* tetragonal ZrO2, neutral lithium interstitial (Li(i)), 48-atom cell, Zr-rich: SevenNet-l3i5+D3(BJ) (machine-learned potential) formation energy -0.05 eV
* PbFCl-type ZrOS, neutral hydrogen interstitial (H(i)), 48-atom cell, from the pure elements: DFT (PBE) formation energy 2.01 eV
* magnesium zinc oxide (Mg4ZnO5) (R-3m, no. 166), neutral missing magnesium atom (v(Mg)) (site 2 of 2), 40-atom cell, from the pure elements: DFT (PBE) formation energy 7.56 eV
* Ti3HfCN3 (P4/mmm, no. 123), neutral missing nitrogen atom (v(N)) (next to 6 Ti), 32-atom cell, from the pure elements: DFT (PBE) formation energy 2.04 eV